Cu3GeO4 (Cm) was studied in LDA+U, where its DOS within ~0.2 eV of EF equals 0.453 states/eV per atom.
Y2TaNbO8 (P2) was studied in GGA-PBEsol, where its heat of formation equals -3.34 eV atom⁻¹.
AlB7N6P2 (No. 8) was studied in PBE0@PBE, where its calculated direct band gap equals 2.531 eV.
Within GGA-PBEsol, Ru2Si (Pnma) (-1% biaxial strain in the (100) plane) is found to have a DOS within ~0.4 eV of EF of 0.770 states/eV per atom, a strain energy Es of 4.145 meV per atom and an average in-plane stress (tensile positive) of -5.164 GPa.